Simulation summary

crystal, space group, system, method, remark, result
amorphous Ga2O3, -, "O atom (neighbours Ga at 1.85 Å (which has 4 O), Ga at 1.85 Å (4 O), Ga at 1.94 Å (4 O); 2.19 Å from the defect) at an O vacancy holding one H (charge +1; as H on metal; the missing O was bonded to 3 Ga; nearest metals Ga at 1.8 Å, Ga at 2.2 Å, Ga at 2.3 Å, Ga at 3.1 Å and Ga at 3.6 Å)", r2SCAN, "not checked against measurements; a learned potential made the glass; without the cell's charged background, about 0.2 eV higher per unit of positive charge; with the core hole its sign may differ", initial-state O 1s core-level shift (CLS) from the mean O binding energy in the defect-free film 0.78 eV; initial-state O 1s core-level binding energy shift relative to the same atom in the defect-free structure 0.65 eV
reaction of the silicon oxynitride model cluster SiF3-OSi(NH2)3 with H3PO4 in water to break the Si–O bond, -, "explicit solvation by 3 further H2O, 1 mol dm⁻³ etchant, by an associative mechanism", PBE0-D3(BJ)/SMD//B3LYP-D4, this method missed its lab check, "G(TS4) − G(separated reactants) for H transfer at 25 °C -8.7 kJ mol⁻¹; G(INT4, adduct) − G(separated reactants) at 25 °C -11.7 kJ mol⁻¹; ΔG(TS5, Si-O breaking) at 25 °C relative to separated reactants -6.2 kJ mol⁻¹; G_rel of the product complex (25 °C, reference: infinitely separated reactants) -31.7 kJ mol⁻¹"
non-crystalline Si4O5N2, -, "reaction Si-O + HCl → Si-Cl + H-O of one molecule with one Si-O bond, scission of a representative 1.64 Å bond, with 3 O and 1 N around the attacked silicon and 2 Si subtending 117° at the leaving oxygen", rev-vdW-DF2 on r2SCAN+rVV10 geometries, "barely checked against measurements; a learned potential made the glass; probably about 0.2 eV too low, to judge by coupled cluster on molecules", TS energy (relative to the isolated molecule and bare glass) 1.83 eV; reaction barrier measured from the molecule's most stable state beside the bond 0.84 eV
[Sr(C2H3O2)(OH)(H2O)6] (solvent: water), -, "distorted capped square antiprismatic, singlet, ligand bound by 2 carboxyl O; ligand, in any protonation state: acetate", B3LYP-D4/C-PCM with no outer waters, -, harmonic frequency of the highest-energy normal mode 3843 cm-1
"initially bare VN(100), after replacing 3.0 N per nm² by 3 Cl each", -, "reaction N(surface) + 3 HCl(g) → 3 Cl(surface) + NH3(g), 0.67 nm² cell", RPBE//r2SCAN+rVV10, "not checked against measurements; a rebuilt layer, which a real surface needn't reach; its electronic state is in doubt", "coverage-averaged reaction energy, 0 → this coverage -1.44 eV; average ΔE of reaction over the coverage range from 1.5 per nm² to the present coverage -1.17 eV"
"SiH2Cl2 on NiSi(111), Ni/Si-terminated, precovered with EtCp at 1.9 nm⁻²", -, surface cell area 1.54 nm², rev-vdW-DF2, this method missed its lab check on clean surfaces; an adsorbed state may be short-lived; the clean surface's cell may differ in width, ΔE_ads relative to the clean surface (positive = weaker adsorption) -0.06 eV
Nb2N, "P-31m, No. 162", "C bound to the N vacancy, lowest-energy N site, C coordinated to 6 Nb", r2SCAN, -, Bader charge on C -1.87 e; C Bader volume 10.8 Å^3
cassiterite (SnO2), -, "(Sb_Sn + In_Sn) complex, charge +1, spin 1/2, about Cs symmetry, nucleus: Sn with 6 O at 2.07 to 2.08 Å, 3.7 Å from the atom with the most spin", r2SCAN on HSE06 geometries, -, net spin within the atom's Voronoi cell -0.001 electrons
gaseous Ru(EtCp)2, -, name: bis(ethylcyclopentadienyl)ruthenium, binary-encounter-Bethe (BEB) theory on G0W0 levels//ωB97X-D3(BJ), not checked against measurements, 50 eV total electron ionisation (EI) cross-section 42.5 Å²; 70 eV total electron ionisation (EI) cross-section 44.3 Å²; 100 eV total electron ionisation (EI) cross-section 42.7 Å²; 200 eV total electron ionisation (EI) cross-section 33.5 Å²; 500 eV total electron ionisation (EI) cross-section 19.5 Å²; 1000 eV total electron ionisation (EI) cross-section 11.8 Å²
aqueous cleavage of the Si-N bond of Si(NHSiH3)2(NH2)-NH2 (a cluster model of silicon nitride) by the HO2⁻ anion with its O-O bond intact, -, "explicit solvation by 3 further H2O, 1 mol dm⁻³ etchant, by an associative mechanism", ωB97M-V/C-PCM//B3LYP-D4, this method missed its lab check, "G_rel of the product complex (25 °C, reference: infinitely separated reactants) -41.1 kJ mol⁻¹"
additional N atom in a-W4N, -, "no ZPVE, mean of per-cell values", PBEsol on rescaled r2SCAN geometries, "not checked against measurements; the glass itself settled at a site, which makes this unsure; a learned potential made the glass", "solution energy per atom at the energetically most favourable site, relative to N2(g) -1.59 eV"
Mo2C, Pbcn, "V migration by the vacancy mechanism, on Mo's site, paired with a vacancy of Mo, axes a < c < b", optB86b-vdW on r2SCAN geometries, not checked against measurements; a structure wasn't relaxed in its final electronic state, "vacancy–solute binding energy, positive for attraction -0.01 eV"
"vacancy-compensated Sc-doped Pca2₁ ZrO2, Sc on 12.5% of cation sites and vacancies on 3.12% of O sites", -, "film constrained in plane to the (001) net of the polar phase, biaxially strained by +2%, own lowest-energy orientation, alloy modeled by one Zr28Sc4O62 SQS", PBEsol, not checked against measurements; the polar phase is strongly distorted, "energy difference from the polar Pca2_1 film, E − E_film(Pca2_1) -12.9 meV per formula unit"
"In-Ga-Zn oxide (amorphous, 1:4:1 metal atomic ratio)", -, "O atom (neighbours Ga at 1.83 Å (which has 4 O), Ga at 1.88 Å (5 O), Ga at 1.95 Å (5 O)), non-defective cell, melt-quench realization 4, spectrum broadened by 1 eV, photon energies calibrated using the experimental ZnO peak", r2SCAN with a full core hole, not checked against measurements; a learned potential made the glass, cross section at the 1st of 2 maxima in the O K-edge NEXAFS spectrum 0.90 Mb; X-ray absorption cross-section σ at the 2nd of 2 O K-edge peaks 0.84 Mb
bare β-Si3N4(10-10), -, "Cl atom (in Cl2Zr; bonded to Zr) of reacted ZrCl4 (split into Cl2Zr (on N and Si) and 2 × Cl (on Si)), coverage 0.76 per nm²", r2SCAN ΔSCF on r2SCAN+rVV10 geometries, not checked against measurements; other products may be lower, "chemical shift ΔE_b of the chlorine 2p3/2 binding energy relative to chlorine bonded to zirconium in ZrCl4 vapour -0.99 eV; initial-state contribution to the Cl 2p3/2 core-level shift relative to Cl bonded to Zr in gas-phase ZrCl4 0.22 eV; Cl 2p3/2 BE shift due to final-state effects, referenced to Cl bound to Zr in ZrCl4 vapor -1.21 eV"
bare zinc-blende ZnS(110), -, "surface Zn atom (bonded to 3 S, and to O of the adsorbate; 2.0 Å below the adsorbate-free surface's top heavy atom) beside reacted O3 (split into 3 × O (on S and Zn)), surface concentration Γ = 0.82 nm⁻²", PBEsol ΔSCF on r2SCAN+rVV10 geometries, "its lab check passed, but had no case like this; other products may be lower", Zn 2p3/2 BE shift from the substrate signal 0.07 eV
gas-phase ligand exchange between BCl2CH2CH3 and Zn(C2H5)2 to form BCl(CH2CH3)2 and Zn(C2H5)Cl, -, -, ωB97X-D3(BJ), -, S(products) − S(reactants) at 298 K and 1 bar -10.6 J/(mol K); zero-point energy correction to the reaction enthalpy 3.4 kJ mol⁻¹
a-InGaZnO4 (cooling rate 270 K/ps), -, "O atom (neighbours In at 2.09 Å (which has 6 O), In at 2.10 Å (5 O), In at 2.30 Å (6 O)), defect-free, quenched sample 8, rearranged to a lower-energy structure, broadened by 1 eV, energy axis aligned to the experimental ZnO peak", r2SCAN with a full core hole, such values missed their lab check; a learned potential made the glass, leading-edge position of the O K-edge XAS at σ_abs = 0.25 Mb 531.03 eV; O K-edge XAS centroid (528–548 eV) 538.26 eV; 1st peak energy in O K-XANES (of 3 peaks) 532.8 eV; hν at the 2nd of 3 O K-edge absorption maxima 537.7 eV; energy position of peak 3 of 3 in the O K-edge absorption spectrum 543.8 eV
amorphous In-Ga-Zn oxide (In:Ga:Zn = 3:1:1), -, "O atom (bonded to 2 In, 1 Ga and 1 Zn at 1.99 to 2.35 Å), defect-free, quenched sample 7", r2SCAN, such values missed their lab check; a learned potential made the glass, ¹⁷O quadrupolar coupling constant C_Q 3.18 MHz; EFG asymmetry parameter η 0.15
cyclo-C(CH2CH3)(SiI3)CHCHCHCH/CoSi2(110) (Co/Si termination), -, -, detailed balance with unit sticking on rev-vdW-DF2, this method missed its lab check on binding energies, log10 of the thermal desorption rate constant k_des in s⁻¹ at 200 °C 6.2; log10 of the thermal desorption rate constant k_des in s⁻¹ at 300 °C 8.3; log10 of the thermal desorption rate constant k_des in s⁻¹ at 400 °C 9.7
amorphous ternary oxide containing gallium and zinc in a mole ratio of 1 to 1, -, "O atom (bonded to 1 Ga and 2 Zn; to 1 Ga and 3 Zn without the defect; 1.69 Å from the defect) at interstitial H (charge +1; as a hydroxyl; nearest metals Zn at 2.2 Å, Ga at 2.3 Å, Zn at 2.4 Å, Zn at 2.6 Å and Ga at 2.6 Å)", LAK on r2SCAN geometries, such values missed their lab check; a learned potential made the glass, ¹⁷O quadrupolar coupling constant C_Q -3.32 MHz
"As dangling bond backed by one As atom, one Ga atom and one In atom near the Al2O3 interface with the As-terminated (001) face of In0.5Ga0.5As", -, "1.3 Å into the In0.5Ga0.5As from interface 1, the upper As-terminated (001) face of In0.5Ga0.5As against Al2O3, total charge 0, reaction: among the atoms of As-H + HCl, a step that breaks As-H and As-H and forms H-H", RPBE, one path at one site in one model; not checked against measurements, reaction energy 0.58 eV
zinc-blende GaAs, -, "Ta_i, charge state +2, 3 unpaired electrons, free-carrier scattering neglected, defect concentration 1 × 10²⁰ cm⁻³", HSE06 (partly with r2SCAN force constants) + T-matrix and Boltzmann transport, the same calculation in r2SCAN missed its lab check on dopants that give free carriers; the defect's scattering is probably a little low; leaves out scattering by the defect's spin or reorientation, lattice thermal conductivity κ_L at 200 K 30.1 W m-1 K-1; lattice thermal conductivity κ_L at 400 K 18.3 W m-1 K-1; lattice thermal conductivity κ_L at 600 K 13.4 W m-1 K-1
m-ZrO2, -, "(H_i + Sc_Zr) complex, charge +1, spin 1/2, about C1 symmetry, nucleus: H with 1 O at 0.98 Å and 1 Sc at 2.28 Å, part of the defect, 2.66 Å from the atom with the most spin", HSE06, "a lower, rearranged state exists", ¹H principal hyperfine coupling constant (smallest in magnitude) -1.79 MHz; ¹H principal hyperfine coupling constant (intermediate in magnitude) -3.86 MHz; strongest principal component of the ¹H hyperfine interaction 6.55 MHz
amorphous In-Zn oxide (In:Zn = 1:5), -, "O atom (neighbours Zn at 1.90 Å (which has 3 O), Zn at 1.98 Å (4 O), Zn at 2.02 Å (4 O), In at 2.44 Å (6 O); 2.45 Å from the defect) at an O vacancy (charge +2; the missing O was bonded to 4 Zn; nearest metals Zn at 2.0 Å, Zn at 2.1 Å, Zn at 2.3 Å, Zn at 2.5 Å and Zn at 3.3 Å)", HSE06 ΔSCF on r2SCAN geometries, "not checked against measurements; a learned potential made the glass; includes a lasting rearrangement of the glass; without the cell's charged background, about 0.2 eV higher per unit of positive charge", O 1s binding energy relative to the average for oxygen in the defect-free film 0.58 eV
bixbyite In2O3, Ia-3, "N on O's site next to Zn on In's site, charge +2, spin 1, on the In site with 6 O at a mean 2.19 Å, about C1 symmetry", DD-PBE0 on HSE06 geometries, -, total net spin on indium atoms 0.05 electrons; total net spin on nitrogen atoms 1.21 electrons; total net spin on oxygen atoms 0.71 electrons; total net spin on zinc atoms 0.03 electrons
cubic SrTiO3, Pm-3m, "Ag on Ti's site, with the pure elements as reservoirs", rev-vdW-DF2 with HSE06 band edges, not checked against measurements, defect formation energy E^f for a mid-gap Fermi level 11.03 eV; preferred defect charge q with the electron chemical potential at mid-gap -1 e
CH3C(CH3)NCHCH2(ads) → CH3C(CH3)NCHCH(ads) + H(ads) on Al-terminated Ni2Al3(10-11), -, -, optB88-vdW//rev-vdW-DF2, the same calculation in rev-vdW-DF2 missed its lab check, reaction barrier measured from the adsorbed reactant 1.25 eV; apparent activation energy relative to the gas-phase reactant -1.71 eV
hydrogen-terminated 4H-SiC(11-20) surface, -, "reaction Al(CH3)3(g) + H* → Al(CH3)2* + CH4(g) (exchange with a surface group; the two bonds swap partners) at a surface Si atom, 1.07 nm² supercell", transition-state theory on HSE06-D3(BJ)//r2SCAN+rVV10, not checked against measurements, lg(r/s⁻¹) per vacant site for reaction from the gas phase at 1100 °C and 1 Torr -2.5; lg(r/s⁻¹) per vacant site for reaction from the gas phase at 1350 °C and 1 Torr -1.8; lg(r/s⁻¹) per vacant site for reaction from the gas phase at 1600 °C and 1 Torr -1.3; common logarithm of the rate coefficient in s⁻¹ for reaction from the adsorbed state at T = 1100 °C 6.3; common logarithm of the rate coefficient in s⁻¹ for reaction from the adsorbed state at T = 1350 °C 7.2; common logarithm of the rate coefficient in s⁻¹ for reaction from the adsorbed state at T = 1600 °C 7.9
"near-interface Si dangling bond (back bonds: 2 N, 1 O) in Si2N2O on Si(001)", -, "3.4 Å into the amorphous Si2N2O from interface 2, total charge 0, reaction: Si• + HF → Si-F + H", HSE06, one path at one site in one model; an end point may not be fully relaxed; not checked against measurements, energy of the separated products relative to the separated reactants 0.10 eV
diamond cubic Si, Fd-3m, "Te on Si's site next to interstitial C, net spin 1 μB at charge +1 and 0 μB at charge 0", r2SCAN + one-dimensional multiphonon theory with HSE06 coupling, "from an extrapolated curve; other routes probably dominate; such values missed their lab check badly, and real capture can be far faster", "direct non-radiative multiphonon capture cross-section for holes at 300 K, defect initially in charge state 0 3.2e-17 cm²"
alpha-quartz SiO2, "P3221, No. 154", "(V_Si + Sn_Si) complex, total magnetic moment 1 μB for q = -1 and 0 μB for q = -2, metastable configuration at q = -2", HISS, "the same atoms are lower as another defect; it has rearranged away from the named sites; one vibration describes it poorly; the carrier changes its orbital on the way; such barriers missed their lab check, and real ones can be far lower", "Marcus-theory energy barrier to electron capture, initial charge -1 1.06 eV; activation barrier for capture of a hole at charge -2, Marcus model 0.99 eV"